Calculated properties

methylated amorphous SiO2 (a model of SiOCH), with 2.8 Si-CH3 and 1.4 OH per nm², methoxo(methyl)bis(methylcyclopentadienyl)hafnium adsorbed, 1.45 nm² cell, gas at 10 Pa
functional: transition-state theory on HSE06-D3(BJ)//r²SCAN+rVV10
remark: not checked against measurements; one patch of a glass that a learned potential made; the slab may have a lower form
log10 of the equilibrium site occupancy (fraction of sites) by the intact molecule at 250 °C, neglecting reactions: -5.7

decomposition of surface-bound MoOI$_2$ to surface-bound MoOI and I on Mo(110) with 10.7 coadsorbed O atoms per nm², A = 1.12 nm²
functional: rev-vdW-DF2
remark: this method missed its lab check on clean surfaces' barriers; the layer rearranges into a higher form than its reference, and a lower one may exist; an adsorbed state may be short-lived; the layer has a lower arrangement that the search missed; the barrier may be too high, as the path starts above the reactants' lowest state; no saddle, and the path may rise further
energy barrier of the proposed pathway from the adsorbed reactant: 1.91 eV

gas-phase ion-pair formation e⁻ + TaMeCl3 → TaCl3⁺ + CH3⁻ + e⁻
functional: B2GP-PLYP-D3(BJ)//ωB97X-D3(BJ)
remark: not checked against measurements
0 K thermochemical limit for the reaction: 10.39 eV

amorphous form of InGaZnO$_4$, Ga atom (bonded to 4 O at 1.83 to 1.89 Å), pristine, quenched model 5
functional: r²SCAN with semicore states
remark: such values missed their lab check; a learned potential made the glass; the sign means little, as η is near 1
⁷¹Ga C_Q: -17.0 MHz

amorphous In-Ga-Zn-O (In:Ga:Zn = 5:1:3), In atom (neighbours O at 2.09, 2.12, 2.14, 2.17 and 2.29 Å; nearest metal In at 3.03 Å; 2.27 Å from the defect) at an O vacancy (charge +1; the missing O was bonded to 4 In; nearest metals In at 2.0 Å, In at 2.0 Å, In at 2.3 Å, In at 3.6 Å and In at 3.7 Å)
functional: HSE06 on r²SCAN geometries
remark: not checked against measurements; a learned potential made the glass; it may ionize in a larger cell; this method's Ga and In couplings were 30 to 70% too small in two measured radicals; the isotropic part lacks core polarization; this form is never the stable one in HSE06
Fermi contact term for ¹¹⁵In: 383 MHz
¹¹⁵In hyperfine interaction along the principal axis of weakest coupling: 356 MHz
¹¹⁵In hyperfine coupling tensor principal component (intermediate in magnitude): 360 MHz
¹¹⁵In hyperfine interaction along the principal axis of strongest coupling: 433 MHz

wurtzite GaN [P63mc], interstitial H next to interstitial N, charge +1, spin 1/2, about C1 symmetry, nucleus: Ga with 4 N at 1.89 to 1.99 Å, 2.73 Å from the atom with the most spin
functional: PBEsol on HSE06 geometries
⁶⁹Ga quadrupole coupling constant: 48.0 MHz
atomic spin population (Voronoi partitioning): 0.024 electrons

Ru [Fm$\bar{3}$m], [111] tensile deformation with full transverse and shear relaxation
functional: GGA-PBEsol
σ$_{true}$ (tension, ε = 1%): 6.11 GPa
σ$_{true}$ (tension, ε = 2.5%): 14.6 GPa

isolated Sr⁰–W⁰ atom pair, lowest state found, E(AB) − E(A) − E(B)
functional: scalar-relativistic LDA
remark: not checked against measurements
interaction potential at an internuclear distance of 0.8 Å: 580.1 eV
interaction potential at an internuclear distance of 0.9 Å: 357.5 eV
interaction potential at an internuclear distance of 1 Å: 222.9 eV

amorphous form of In$_2$O$_3$, O atom (bonded to 3 In; to 4 In without the defect; 2.76 Å from the defect) at an O vacancy holding one H (charge +1; as H on metal; the missing O was bonded to 4 In; nearest metals In at 1.9 Å, In at 2.2 Å, In at 2.3 Å, In at 2.5 Å and In at 3.7 Å)
functional: r²SCAN
remark: not checked against measurements; a learned potential made the glass; without the cell's charged background, about 0.2 eV higher per unit of positive charge; with the core hole its sign may differ
initial-state contribution to the O 1s binding energy shift from the average over O atoms in the defect-free film: 0.07 eV
initial-state O 1s core-level binding energy shift relative to the same atom in the defect-free structure: 0.29 eV

(OH + H)/Si(100)-(2×1) (one pair per dimer, all OH on one side of the row), surface Si atom (bonded to O and 2 Si, and to C of the adsorbate; 1.4 Å below the adsorbate-free surface's top heavy atom) beside reacted C2H4 (inserted into a surface Si-Si bond), surface concentration Γ = 0.85 nm⁻²
functional: r²SCAN+rVV10
remark: other products may be lower
Si-O bond distance: 1.67 Å
shortest Si–Si bond length: 2.35 Å
largest bond length d(Si–Si): 2.37 Å
substrate–adsorbate bond distance d(Si–C): 1.90 Å

amorphous In-Ga-Zn-O (In:Ga:Zn = 2:1:2), In atom (bonded to 5 O; 3.67 Å from the defect) at an O vacancy (charge +2; the missing O was bonded to 1 Ga and 3 Zn; nearest metals Ga at 1.8 Å, Zn at 2.0 Å, Zn at 2.2 Å, Zn at 2.7 Å and In at 3.6 Å)
functional: HSE06 on r²SCAN geometries
remark: such values missed their lab check, which had only other elements; a learned potential made the glass
quadrupole coupling constant C_Q of ¹¹⁵In: 225 MHz

CsCl-type LuCd [Pm-3m]
functional: PBEsol + Boltzmann transport with electron-phonon scattering
remark: the same calculation in r2SCAN missed its lab check
phonon-limited electrical resistivity at 295 K: 18.6 μΩ-cm
electron mean free path λ at 295 K, from the ρλ product and the phonon-limited resistivity: 6.17 nm

amorphous In-Ga oxide (In:Ga = 3:1), In atom (bonded to 6 O; 3.90 Å from the defect) at interstitial H (charge -1; as H on metal; nearest metals Ga at 1.5 Å, Ga at 3.0 Å, In at 3.0 Å, Ga at 3.1 Å and Ga at 3.2 Å)
functional: r²SCAN
remark: not checked against measurements; a learned potential made the glass; usually not the lowest form at this charge; without the cell's charged background, about 0.2 eV higher per unit of positive charge; with the core hole its sign may differ
initial-state contribution to the In 1s binding energy shift from the average over In atoms in the defect-free film: -0.23 eV
initial-state In 1s core-level binding energy shift relative to the same atom in the defect-free structure: -0.21 eV

amorphous In-Ga-Zn-O (In:Ga:Zn = 2:1:1), O atom (bonded to 1 In, 1 Ga and 1 Zn; 3.92 Å from the defect) at an O vacancy (charge 0; the missing O was bonded to 3 In and 1 Ga; nearest metals In at 1.5 Å, In at 1.9 Å, Ga at 2.4 Å, In at 2.8 Å and Zn at 3.2 Å)
functional: LAK on r²SCAN geometries
remark: such values missed their lab check; a learned potential made the glass; includes a lasting rearrangement of the glass
C_Q (e²qQ/h) of ¹⁷O: 3.38 MHz

bare W(110), reaction HfCp2Me2 → Hf(C5H5)2Me* + Me* (HfCp2Me2 = bis(cyclopentadienyl)dimethylhafnium) at a full inhibitor layer of ethanol (bound by EtOH → C2H5O* + ½ H2; 6.7 per nm²), 1.48 nm² cell
functional: r²SCAN+rVV10
remark: not checked against measurements; its electronic state is in doubt; the inhibitors move aside, over an unknown barrier
apparent activation energy relative to the separated reactants: 2.97 eV
ΔE‡ (from the adsorbed state): 3.58 eV
transition-state destabilization by the inhibitor (positive if raised), inhibited minus uninhibited surface at their respective best sites: 5.37 eV

Al$_3$Ti [I4/mmm], Ti–vacancy pair on the Al sublattice, D0_22 structure
functional: r²SCAN
remark: not checked against measurements; its lowest form is Ti vacancy plus 2 × Ti on Al's site; uses lower magnetic states in which it wasn't relaxed
complex binding energy for Ti vacancy and 2 × Ti on Al's site (> 0 is attractive): 0.87 eV

clean TiN(100), reaction [C6H6N]* + WCl5 → Cl* + [C6H6N]WCl4 at a full inhibitor layer of aniline (bound by aniline → C6H6N* + ½ H2; 4.5 per nm²), lateral cell area 1.78 nm², under 10 Pa of gas
functional: transition-state theory on optB88-vdW//r²SCAN+rVV10
remark: not checked against measurements; an inhibitor lifts off the surface, over an unknown barrier; from a constrained structure, not a true saddle; in the adsorbed product the ligand only bridges to the surface; with estimated vibrations
log10 of the reverse rate constant in s⁻¹ at 400 °C: 11.1

O vacancy–Cl complex near the amorphous Al$_2$O$_3$/bixbyite In$_2$O$_3$(001) interface, at a depth of 0.0 Å from interface 1 in bixbyite In$_2$O$_3$
functional: HSE
remark: one site in one model
total spin magnetization in charge state +1: 0.00 Bohr magnetons
d$_{min}$ of the Cl atom (bond to Al, q = +1): 2.269 Å
Q(Cl) from IAO analysis, charge state +1: -0.12 e

SiC [F$\bar{4}$3m], struck C lattice atom, struck atom coordinated to 4 Si, 184 atoms per cell, 0 K, momentum transfer along [1 0.08 0.09], 55° off the direction to a bonded atom, C lying 4.3 Å downrange at a lateral offset of 0.5 Å
functional: r²SCAN molecular dynamics
remark: not checked against measurements; from the kinematics of one head-on collision with a free atom
threshold Xe ion energy for any lasting displacement damage: 70.3 eV
minimum incident electron energy to transfer the threshold displacement energy (any surviving defect): 107 keV

isolated Cr⁰–Sn⁰ atom pair, most stable electronic state found within the spin-unrestricted approach
functional: scalar-relativistic ωB97M-V
remark: unlike r2SCAN's
number of unpaired electrons (n$_α$ − n$_β$) at r = 1.4 Å: 2

amorphous In-Ga-Zn oxide (In:Ga:Zn = 4:1:1), O atom (bonded to 1 In, 1 Ga and 1 Zn at 1.83 to 2.12 Å), defect-free, quenched sample 1
functional: HSE06 on r²SCAN geometries
remark: such values missed their lab check; a learned potential made the glass
C_Q (e²qQ/h) of ¹⁷O: 4.83 MHz

dissociation step *CHC → *CH + *C on the (110) facet of IrAl terminated by both Al and Ir
functional: optB88-vdW//rev-vdW-DF2
remark: the same calculation in rev-vdW-DF2 missed its lab check
E$_{TS}$ − E$_{IS}$, with the adsorbed reactant as initial state: 2.09 eV

clean β-Si$_3$N$_4$(0001) surface, band of the antisymmetric Si-N stretch of N bonded to Hf and two Si (3 modes per cell) at the reacting site after the step HfCl4 → HfCl3* + Cl*, simulation cell of 1.5 nm²
functional: HSE06-D3(BJ)
remark: such values missed their lab check in r2SCAN+rVV10; the product may have lower forms
intensity-weighted band centre (harmonic): 985 cm^-1

an isolated pair of neutral Mg and Mn atoms, lowest electronic state found, spin-unrestricted
functional: scalar-relativistic MP2
remark: less sure, as one determinant describes the pair poorly; unlike r2SCAN's
number of unpaired electrons (n$_α$ − n$_β$) at r = 1.2 Å: 1
number of unpaired electrons (n$_α$ − n$_β$) at r = 1.3 Å: 1
number of unpaired electrons (n$_α$ − n$_β$) at r = 1.4 Å: 5
number of unpaired electrons (n$_α$ − n$_β$) at r = 1.6 Å: 5
number of unpaired electrons (n$_α$ − n$_β$) at r = 2.2 Å: 7

LaRuGe [P4/nmm], r²SCAN geometry
functional: r²SCAN
mean Fermi velocity v$_F$: 3.39 ×10⁵ m/s

subsurface O migration toward the (111) surface of Ir, weakest-bound O_ads of 6 per cell (10.3 atoms nm⁻²), starting 2.15–4.3 Å below the surface and ending in the first 2.15 Å below it, both at minimum-energy sites, coadsorbates staying on the surface
functional: RPBE on rescaled rev-vdW-DF2 geometries
remark: not checked against measurements
overall ΔE‡ (no ZPE correction): 1.93 eV

(Sc, Nb) co-doped monoclinic HfO$_2$ (P21/c) with 6.25% Sc and 6.25% Nb on the cation sites, 0 GPa, Hf$_{28}$Sc$_2$Nb$_2$O$_{64}$ quasirandom supercell, single configuration
functional: r²SCAN+rVV10
remark: not checked against measurements
ΔE relative to the polar Pca2_1 phase: -44.0 meV per formula unit

atomic Cl adsorbed on fluorinated hexagonal La2O3(0001), with 15.0 F per nm², at an adsorbate coverage of 0.83 per square nanometre
functional: RPBE-D3//r²SCAN+rVV10
remark: not checked against measurements; one of several forms of this termination; the surface is metastable, as it has a lower form
adsorption energy (negative if bound): -1.21 eV
E(adsorbate/surface) − E(surface) − ½E(Cl$_2$): 0.08 eV

the gas-phase dissociative ionization e⁻ + Hf(NEtMe)2 → Hf(NEtMe)⁺ + NEtMe + 2 e⁻
functional: r²SCAN-D4//ωB97X-D3(BJ)
remark: not checked against measurements
0 K thermochemical limit for the reaction: 9.32 eV

(110) facet of RhAl, Al/Rh-terminated, with adsorbed C$_2$H$_4$, A = 1.01 nm²
functional: rev-vdW-DF2
work function at a coverage of 4.0 per nm²: 3.63 eV
average Bader charge per adsorbate at a coverage of 4.0 nm⁻²: -0.19 e
work function at a coverage of 4.9 per nm²: 3.73 eV
average Bader charge per adsorbate at a coverage of 4.9 nm⁻²: -0.26 e
work function at a coverage of 5.9 per nm²: 3.59 eV
average Bader charge per adsorbate at a coverage of 5.9 nm⁻²: -0.27 e

W solute atom at a CSL interface of Mo(110) and Ti(0001), substituting on the most compressed Mo site, one solute atom per 1.05 nm², matched at 15:14 surface cells, rotated by 0.4°, Ti strained by 1.4% and -0.6%
functional: r²SCAN
remark: not checked against measurements; an idealized interface, with no sites tried inside the Ti; the partner has distorted; a lower, rearranged form isn't counted
segregation energy ΔE$_{seg}$ from a bulk Mo substitutional site (negative if bound): 0.02 eV

an isolated pair of neutral S and Fe atoms, lowest electronic state found, relative to the separate atoms
functional: scalar-relativistic Hartree-Fock
remark: not checked against measurements
interaction potential at an internuclear distance of 0.2 Å: 7962.2 eV
interaction potential at an internuclear distance of 0.25 Å: 5045.3 eV
interaction potential at an internuclear distance of 0.3 Å: 3296.9 eV
interaction potential at an internuclear distance of 0.35 Å: 2243.6 eV
interaction potential at an internuclear distance of 0.4 Å: 1568.1 eV
interaction potential at an internuclear distance of 0.45 Å: 1125.1 eV